Computed values

HSE06 run on O vacancy in low-density a-InGaZnO4 (density 4.75 g/cm³), averaged over 4 O sites, each coordinated by 1 In, 1 Ga and 1 Zn (remark: a learned potential made the glass; probably too shallow; leaves out levels buried in the valence band) finished: E_KS − E_CBM for the filled defect level, q = 0 = -1.62 eV